Simulation summary

LDA gives SrCaBi4O8 (space group Cm) (remark: doubtful) a hole effective mass (harmonic mean over directions) of 2.011 m₀.